Simulation summary

Formula; Case; Functional; Remark; Fermi level, counted upwards from the conduction band minimum, at which the ion takes two electrons and parts into a neutral O vacancy and a distant ion (charge +1) [eV]
substitutional fluorine impurity (F_O) in an amorphous oxide of In and Ga in the atomic ratio 1:1; at an O site originally bonded to Ga at 1.83 Å, In at 2.09 Å, In at 2.10 Å; HISS; "a learned potential made the glass; not checked against measurements; one site in one model; includes a lasting rearrangement of the glass"; 0.65